{"compound": "wurtzite AlN", "space_group": "P6₃mc", "system": "Sn dopant on an Al site (Sn_Al), charge +1, atom: Al with 4 N at 1.87 to 1.91 Å, 3.1 Å from the defect", "method": "DFT-r2SCAN", "ground-state Bader charge of Al [e]": 2.40, "Δq_Bader(Al) relative to the pristine bulk [e]": 0.00}
{"compound": "polar orthorhombic (Pca21) ZrO2 with Ge on 6.25% of the cation sites", "system": "(111) film at +2% biaxial strain, one quasi-random Zr30Ge2O64 cell, uniform polarization reversal with the polar and spacer layers swapping roles", "method": "DFT-r2SCAN", "remark": "not checked against measurements; the polar phase is strongly distorted", "energy barrier to polarisation reversal, ΔEb [meV per formula unit]": 5.2, "total energy change on polarization reversal with the dopant configuration frozen [meV per formula unit]": 0.0, "spontaneous polarization Ps (half the switched charge along c) [μC cm⁻²]": 31.9}
{"compound": "Zn/V co-doped rocksalt AlN with 8.33% Zn and 4.17% V on the cation sites", "system": "zero pressure, one Al₄₂Zn₄V₂N₄₈ SQS", "method": "r2SCAN+rVV10", "mean Bader net atomic charge on aluminum [e]": 2.54, "mean Bader net atomic charge on vanadium [e]": 2.06, "mean Bader net atomic charge on zinc [e]": 1.22, "mean Bader net atomic charge on nitrogen [e]": -2.41}
{"compound": "surface-hydroxylated α-Al₂O₃(0001) with bridge-bonded OH at an areal density of 15.3 nm⁻²", "system": "band of the rock of CH3 bonded to Si (mixed with the antisymmetric Si-C stretch of CH3 bonded to Si; the lower in wavenumber of 2 such; one mode per cell) at the reacting site after the step O-H* + SiMe2(NMe2)2 → O-SiMe2(NMe2)* + HNMe2, cell area 1.4 nm²", "method": "DFT-PBEsol", "remark": "not checked against measurements; the product may have lower forms; rough, from few k-points", "in-plane infrared intensity Ix + Iy per cell [km/mol]": 8.4}
{"compound": "dissociative electron capture by gaseous GeH₂Br₂ to give GeHBr₂ + H⁻", "method": "CCSD(T)//ωB97X-D3(BJ)", "remark": "not checked against measurements", "thermochemical threshold Eth(0 K) [eV]": 2.67}
{"compound": "bare Co(0001)", "system": "ordered monolayer of the thiol C2H6S (R-SH → RS* + ½ H2, R = ethyl), 3.81 molecules per nm², 1 per cell", "method": "rev-vdW-DF2", "remark": "this kind of calculation missed its lab check", "d_SAM (top uncoated-surface atom to top adsorbate atom, excl. H) [Å]": 3.4}
{"compound": "breaking of the Hf-O bond by aqueous F⁻ in hafnium silicate modeled as the cluster Hf(OH)₃-OSi(OH)₃", "system": "3 additional explicit water molecules, 1 M etchant, pathway in which the metal first binds the incoming group", "method": "r2SCAN-D4/SMD//B3LYP-D4", "remark": "this method missed its lab check; includes the metal's uptake of water; the metal may hold too few waters; forms with a further bridge, which can be much lower, were left out", "free energy of the product complex with respect to the isolated reactants at 25 °C [kJ/mol]": -54.9}
{"compound": "a-InGaZnO (In:Ga:Zn = 1:1:2)", "system": "O atom (neighbours Ga at 1.81 Å (which has 4 O), In at 2.04 Å (5 O), In at 2.17 Å (6 O)), sample from quench run 4, no defects, structurally rearranged to lower energy, line broadening of 1 eV, absolute energy scale set by the measured peak of ZnO", "method": "r2SCAN with half a core hole", "remark": "such values missed their lab check; a learned potential made the glass", "oxygen K-edge XAS onset (0.25 Mb cross-section threshold) [eV]": 531.98, "centroid energy of the O K-edge absorption spectrum between 528 and 548 eV [eV]": 538.82, "photon energy of the 1st of 2 absorption maxima at the oxygen K edge [eV]": 535.5, "O K-edge XAS peak position (peak 2 of 2) [eV]": 540.5}
{"compound": "Ga₂O₃ in the amorphous phase", "system": "O atom (bonded to 3 Ga; 1.57 Å from the defect) at interstitial H (charge +1; as a hydroxyl; nearest metals Ga at 2.4 Å, Ga at 2.5 Å, Ga at 2.6 Å, Ga at 2.6 Å and Ga at 2.7 Å)", "method": "HSE06 on r2SCAN geometries", "remark": "such values missed their lab check; a learned potential made the glass", "C_Q(¹⁷O) [MHz]": 4.64}
{"compound": "single gas-phase pair of neutral Ca and Ir atoms", "system": "state: lowest found, energy reference: free atoms", "method": "scalar-relativistic LDA", "remark": "not checked against measurements", "interaction energy ΔE_int at 0.7 Å [eV]": 650.3, "interaction energy ΔE_int at 0.8 Å [eV]": 377.7, "interaction energy ΔE_int at 0.9 Å [eV]": 223.0}
{"compound": "the aqueous conversion of [Ba(NH3)(H2O)8]²⁺ (capped square antiprismatic, singlet) to [Ba(NH3)(H2O)7]²⁺ (square antiprismatic, singlet)", "system": "balanced by liquid water", "method": "ωB97M-V/SMD//B3LYP-D4 with no outer waters", "remark": "not checked against measurements", "standard Gibbs energy change (ΔG°, 25 °C) [kJ/mol]": -10.7}
{"compound": "centrosymmetric orthorhombic (Pbcn) ZrO₂ with Sc dopants on 12.5% and Ta dopants on 12.5% of the metal sites", "system": "zero pressure, one Zr₂₄Sc₄Ta₄O₆₄ SQS", "method": "HSE06 on r2SCAN+rVV10 geometries", "remark": "not checked against measurements", "offset of the highest occupied level from that of the polar Pca2_1 phase, aligned at the anions [eV]": -0.35, "conduction band minimum relative to that of the polar Pca21 phase (aligned at the anions) [eV]": 0.22}
{"compound": "amorphous In-Ga-Zn oxide (In:Ga:Zn = 4:2:3)", "system": "In atom (neighbours O at 2.07, 2.09, 2.13, 2.20 and 2.29 Å; H at 2.38 Å; nearest metal In at 2.92 Å; 2.38 Å from the defect) at interstitial H (charge 0; as H on metal; nearest metals Zn at 1.7 Å, In at 2.4 Å, Zn at 3.0 Å, In at 3.2 Å and Zn at 3.2 Å)", "method": "DFT-r2SCAN", "remark": "a learned potential made the glass; the structure isn't a minimum in HSE06; this form is never the stable one in HSE06", "s-like net spin within the atom's PAW radius [electrons]": -0.004, "p component of the local spin magnetization in the PAW sphere [electrons]": 0.001, "d contribution to the atomic spin moment inside the PAW sphere [electrons]": 0.007}
{"compound": "vacuum-separated ZrO₂ (112) slab containing 8 cation planes and constructed from the tetragonal structure (space group P42/nmc)", "system": "Miller indices referred to a 3.6 × 3.6 × 5.2 Å cell, under +1.5% biaxial strain, clean surfaces", "method": "r2SCAN+rVV10", "remark": "not checked against measurements", "longitudinal in-plane stress along the cell's 5.16 Å side in an equally strained bulk crystal (tension taken as positive) [GPa]": 6.50, "in-plane stress σ orthogonal to the 5.16 Å cell vector (bulk reference at the same strain, + tensile, − compressive) [GPa]": 1.47, "abs(σxy) of the bulk at equal strain (x ∥ 5.16 Å cell edge, xy = film plane) [GPa]": 0.05}
{"compound": "the gas-phase ion-pair formation e⁻ + HfCl3Br → HfCl2Br⁺ + Cl⁻ + e⁻", "method": "r2SCAN-D4//ωB97X-D3(BJ)", "remark": "not checked against measurements", "thermochemical threshold Eth(0 K) [eV]": 9.38}
{"compound": "the gas-phase reaction TiI3 → TiI2 + I", "method": "CCSD(T)//PBE0-D3(BJ)", "remark": "not checked against measurements", "ΔrH(298 K) [kJ/mol]": 288.6}
{"compound": "gas-phase reaction e + MgI → I⁺ + Mg + 2e", "method": "B2GP-PLYP-D3(BJ)//ωB97X-D3(BJ)", "remark": "not checked against measurements", "thermochemical threshold Eth(0 K) [eV]": 12.25}
{"compound": "amorphous InGaZnO4 of low density (5.24 g/cm³)", "system": "Ga atom (bonded to 4 O; 3.91 Å from the defect) at an O vacancy holding one H (charge -1; as H on metal; the missing O was bonded to 2 In, 1 Ga and 1 Zn; nearest metals Zn at 1.8 Å, Ga at 1.9 Å, In at 2.0 Å, In at 2.6 Å and In at 3.8 Å)", "method": "LAK on r2SCAN geometries", "remark": "such values missed their lab check; a learned potential made the glass; it may ionize in a larger cell; metals trap two of the electrons, and in HSE06 such forms are almost never as stable as charge +1", "quadrupole interaction constant C_Q of the ⁷¹Ga nucleus [MHz]": -11.6}
{"compound": "a-HfO₂ with an OH site density of 6.7 sites/nm²", "system": "reaction HfCpCl3 → Hf(C5H5)Cl2* + Cl* (HfCpCl3 = trichloro(cyclopentadienyl)hafnium), 1.19 nm² supercell", "method": "optB88-vdW//r2SCAN+rVV10", "remark": "not checked against measurements; one patch of a glass that a learned potential made", "reaction energy from the separated reactants to the adsorbed products [eV]": -1.94}
{"compound": "amorphous organosilicate dielectric (SiCOH) averaging 0.33 methyl groups per silicon atom (simulated as Si₃₀C₁₀O₅₅H₃₀)", "system": "one CO2 molecule, guest at the saddle point, in the migration bottleneck of one glass model, centred 2.33 Å from the nearest atom before gas insertion, tightest contact O to H 2.23 Å", "method": "r2SCAN+rVV10", "remark": "the glass is a bond-switching model", "Bader charge q_mol of the molecule [e]": -0.03, "bond length (maximum over the molecule's bonds) [Å]": 1.169, "maximum host-atom displacement [Å]": 0.70, "strain energy of the glass network [eV]": 0.08}
{"compound": "V_O point defect at the 180° DW on (100) in o-Hf₀.₅Zr₀.₅O₂ (Pca2_1)", "system": "unreversed tetragonal mode, in-register polar layers, c-layered cations, q = 0, O site (CN = 3) at nonpolar parent position (0.25, 0.75, 0.25), ADW = 51 Å² per defect, DW motion via intra-tetrahedral O displacement", "method": "PBEsol on r2SCAN+rVV10 geometries", "remark": "not checked against measurements; depends on the cell's width", "energy barrier for moving the defect-free domain wall over the same wall area [eV]": 0.294}
{"compound": "alpha-Si₃N₄", "system": "C dopant on a Si site (C_Si), 6c Wyckoff site, 4 N neighbors, mean distance 1.74 Å", "method": "DD-RSH-CAM", "transition level ε(0/−) measured from the VBM [eV]": 4.94, "transition level ε(0/−) measured down from the CBM [eV]": 2.31, "transition level ε(−/2−) measured from the VBM [eV]": 5.51, "transition level ε(−/2−) measured down from the CBM [eV]": 1.74}
{"compound": "freestanding (112̄0)-oriented film of wurtzite ZnO (P63mc, 10 cation layers thick)", "system": "after adsorption of 1 HCl per 29 Å² on each of the two surfaces", "method": "PBEsol on r2SCAN+rVV10 geometries", "remark": "not checked against measurements; sensitive to the arrangement of H", "abs. face-to-face vacuum-level offset [eV]": 0.00}
{"compound": "H interstitial in amorphous In₂O₃", "system": "sample average", "method": "HSE06 (relaxed in HSE06) + transition-state theory with r2SCAN prefactors", "remark": "a learned potential made the glass; the activation energy is too high, to judge by measurements", "defect diffusivity at 100 °C in charge state +1, as log10(D in cm²/s)": -18.1, "defect diffusivity at 200 °C in charge state +1, as log10(D in cm²/s)": -14.6, "defect diffusivity at 300 °C in charge state +1, as log10(D in cm²/s)": -12.3, "defect diffusivity at 400 °C in charge state +1, as log10(D in cm²/s)": -10.7}